{"formula": "Cs2KMoBrF5", "sg": "I4mm", "case": "-3% biaxial strain in the (001) plane", "xc": "GAM", "net magnetic moment μ [μB per atom]": 0.3}
{"formula": "Na3SbSe4", "sg": "No. 121", "xc": "r2SCAN+SOC", "calculated direct gap Eg,dir [eV]": 1.991}
{"formula": "Al2InZn4", "sg": "No. 12", "xc": "GGA-PBEsol", "average DOS within approximately ±0.2 eV of the Fermi level [states/eV per atom]": 0.326}
{"formula": "BiGe2P3Zn2", "sg": "No. 5", "xc": "HSE", "calculated direct gap Eg,dir [eV]": 1.170, "hole effective mass (harmonic mean over directions) [m_e]": 0.239}
{"formula": "LaPd2Ga", "sg": "R-3m", "xc": "HSE", "lowest Γ-point phonon frequency excluding acoustic modes (imaginary reported as negative) [cm^-1]": 85.03}
{"formula": "AuLaSnZn2", "sg": "No. 44", "xc": "PET-OMat-S (machine-learned potential)", "volume per atom [Å^3/atom]": 22}
{"formula": "KLu2NbO6", "sg": "C2/m", "xc": "DFT-LDA", "remark": "doubtful: it includes the strain energy of another functional's geometry", "formation energy per atom [eV per atom]": -3.3}
{"formula": "AgSr2Zn", "sg": "No. 38", "xc": "HSE", "compression modulus [GPa]": 25}
{"formula": "C3HfNbTi", "sg": "No. 44", "xc": "PET-OMAD-S (machine-learned potential)", "formation energy per atom [eV per atom]": -0.9}
{"formula": "Ca3Se4Sn", "sg": "No. 123", "case": "-0.8% biaxial strain in the (001) plane", "xc": "GGA-PBEsol", "volume per atom [Å^3/atom]": 25}
{"formula": "Ag2AuSn2", "sg": "No. 156", "xc": "PET-OMat-S (machine-learned potential)", "volume per atom [Å^3/atom]": 23}
{"formula": "Ag2AuF6K3", "sg": "No. 12", "xc": "AK13", "mean clamped-ion dielectric constant": 2.249, "directionally averaged long-wavelength refractive index": 1.500}